Computed values

crystal, system, functional, remark, "core-level Ru 3d5/2 binding energy (from the Fermi level, calibrated to one measured line) [eV]", core-level Ru 3d5/2 binding-energy shift (relative to the substrate's own line) [eV], initial-state part of the Ru 3d5/2 shift (relative to the substrate's own line) [eV], final-state (screening) part of the Ru 3d5/2 shift (relative to the substrate's own line) [eV]
Ru(0001) surface with a 1/4 ML p(2×2) oxygen adlayer in hcp hollow sites, "surface Ru atom (bonded to O and 9 Ru, and to In of the adsorbate; 1.2 Å below the adsorbate-free surface's top heavy atom; one of 3 alike) beside reacted InCl3 (split into In (on Ru) and 3 × Cl (on Ru)), surface coverage 0.99 nm⁻²", r²SCAN ΔSCF on r²SCAN+rVV10 geometries, "its lab check passed, but had no case like this; other products may be lower", 280.02, 0.03, 0.10, -0.07